First-principles data

aqueous cleavage of the Si-Si bond of SiH2(OH)-SiH2BH3⁻ (a cluster model of boron-doped silicon) by water, extra explicit H2O: 3, medium: pure water, mechanism: direct with no adduct
functional: DLPNO-CCSD(T)/CBS//B3LYP-D4 plus ωB97M-V/SMD solvation
remark: this method missed its lab check
G_rel of the reactant complex (RC) at 25 °C, with the infinitely separated reactants set to zero: 18.6 kJ mol⁻¹
Gibbs free energy of the transition state (Si–O formation, Si–Si cleavage and 4 H transfers) relative to the separated reactants at 25 °C: 185.0 kJ mol⁻¹
product-complex free energy at 25 °C, referenced to the free reactants: -86.2 kJ mol⁻¹

reaction of PO(OH)₂-OPO(OH)₂ (phosphosilicate glass model cluster) with OH⁻ in water to break the P–O bond, 3 additional explicit water molecules, 1 M etchant, dissociative pathway
functional: ωB97M-V/SMD//B3LYP-D4
remark: this method missed its lab check
G_rel of the reactant complex (RC) at 25 °C, with the infinitely separated reactants set to zero: -115.8 kJ mol⁻¹
ΔG(intermediate) vs. separated reactants (bond broken, site left vacant, 25 °C): -4.9 kJ mol⁻¹
product-complex free energy at 25 °C, referenced to the free reactants: -143.9 kJ mol⁻¹

the aqueous oxidation of the Ge-H bond of GeH2(SiH3)-H (a cluster model of SiGe) by HO2⁻, 3 further explicit waters, etchant at 1 mol/L, one-step oxidation
functional: r2SCAN-D4/SMD//B3LYP-D4
remark: this method missed its lab check
G_rel of the reactant complex (RC) at 25 °C, with the infinitely separated reactants set to zero: 30.7 kJ mol⁻¹
Gibbs free energy of the transition state (Ge–O and H–O formation, Ge–H and O–O cleavage) relative to the separated reactants at 25 °C: 81.8 kJ mol⁻¹
product-complex free energy at 25 °C, referenced to the free reactants: -335.1 kJ mol⁻¹

aqueous cleavage of the Ge-N bond of Ge(OH)3-NHGeH3 (a cluster model of germanium oxynitride) by HF with H3O⁺, associative mechanism, 3 additional explicit waters, preformed etchant complex at 1 mol/L
functional: ωB97M-V/C-PCM//B3LYP-D4
remark: this method missed its lab check
G_rel of the reactant complex (RC) at 25 °C, with the infinitely separated reactants set to zero: -11.1 kJ mol⁻¹
G(TS1) − G(separated reactants) for Ge–F bond formation with H transfer at 25 °C: -20.1 kJ mol⁻¹
ΔG(INT) vs. separated reactants (adduct, 25 °C): -44.2 kJ mol⁻¹
Gibbs energy of the Ge–N cleavage transition state (TS2) at 25 °C measured from the reactants at infinite separation: 17.5 kJ mol⁻¹
product-complex free energy at 25 °C, referenced to the free reactants: -62.1 kJ mol⁻¹

the aqueous cleavage of the Ge-Si bond of Ge(SiH3)F2-SiH3 (a cluster model of SiGe) by water, 3 further explicit waters, in pure water, direct path with no adduct
functional: ωB97M-V/SMD//B3LYP-D4
remark: this method missed its lab check
G_rel of the reactant complex (RC) at 25 °C, with the infinitely separated reactants set to zero: 9.7 kJ mol⁻¹
G_rel(TS1) for Ge-O formation, Ge-Si scission and H transfer (T = 25 °C, separated reactants = 0): 160.7 kJ mol⁻¹
G(intermediate) − G(separated reactants) at 25 °C (bond broken, new group on the center): 157.2 kJ mol⁻¹
ΔG(separated reactants → TS2) at 25 °C with 2 H transfers in TS2: 161.0 kJ mol⁻¹
product-complex free energy at 25 °C, referenced to the free reactants: -11.6 kJ mol⁻¹

aqueous cleavage of the Si-F bond of Si(SiH3)3-F (a cluster model of silicon after a halogen's etch) by water (helped by F⁻), associative pathway, 3 additional explicit waters, etchant concentration 1 mol/L
functional: PBE0-D3(BJ)/SMD//B3LYP-D4
remark: this method missed its lab check
G_rel of the reactant complex (RC) at 25 °C, with the infinitely separated reactants set to zero: 28.9 kJ mol⁻¹
G(TS1) − ΣG(isolated reactants) at 25 °C (Si–O bond formation and 2 H transfers): 49.5 kJ mol⁻¹
ΔG(INT) vs. separated reactants (adduct, 25 °C): 45.4 kJ mol⁻¹
Gibbs energy of the Si–F cleavage transition state (TS2) at 25 °C measured from the reactants at infinite separation: 53.6 kJ mol⁻¹
product-complex free energy at 25 °C, referenced to the free reactants: 13.2 kJ mol⁻¹

aqueous cleavage of the Si-H bond of Si(SiH3)3-H (a cluster model of silicon) by water (helped by ethylenediamine), associative pathway, 3 additional explicit waters, etchant concentration 1 mol/L
functional: PBE0-D3(BJ)/SMD//B3LYP-D4
remark: this method missed its lab check
G_rel of the reactant complex (RC) at 25 °C, with the infinitely separated reactants set to zero: 24.4 kJ mol⁻¹
activation free energy from the separated reactants to the first transition state (Si–O bond formation) at 25 °C: 70.4 kJ mol⁻¹
ΔG(INT) vs. separated reactants (adduct, 25 °C): 56.9 kJ mol⁻¹
ΔG‡ of TS2 (Si–H scission with H transfer, 25 °C) measured from the separated reactants: 83.2 kJ mol⁻¹
product-complex free energy at 25 °C, referenced to the free reactants: -19.4 kJ mol⁻¹

HF-induced Ge-Ge bond breaking in GeH₂(OH)-GeH₃ (a germanium cluster model) in water, associative pathway, 3 additional explicit waters, etchant concentration 1 mol/L
functional: r2SCAN-D4/SMD//B3LYP-D4
remark: this method missed its lab check
G_rel of the reactant complex (RC) at 25 °C, with the infinitely separated reactants set to zero: 13.9 kJ mol⁻¹
G(TS1) − ΣG(isolated reactants) at 25 °C (Ge–F bond formation and 4 H transfers): 53.7 kJ mol⁻¹
free-energy difference at 25 °C (first intermediate, an adduct, minus separated reactants): 10.7 kJ mol⁻¹
relative free energy of the bond-cleaved second intermediate bearing a new group on its center (25 °C, sum of isolated reactants set to zero): 132.9 kJ mol⁻¹
product-complex free energy at 25 °C, referenced to the free reactants: 5.9 kJ mol⁻¹